Compound; Space group; Case; Method; Remark; Result
amorphous In-Zn oxide (In:Zn = 2:1); -; O atom (bonded to 4 In at 2.20 to 2.33 Å), defect-free, quenched sample 4; DFT-r2SCAN; "such values missed their lab check; a learned potential made the glass"; "quadrupole coupling C_Q of ¹⁷O -1.93 MHz; field-gradient asymmetry η 0.36"
monoclinic hafnium oxide; P2_1/c, No. 14; Nb–La defect pair (Nb_Hf–La_Hf), charge +2, spin 1, about C1 symmetry, nucleus: O with 3 Hf at 2.13 to 2.29 Å and 1 O at 2.36 Å, with the most spin; DFT-HSE06; -; net p spin on the atom (in its PAW sphere) 0.649 electrons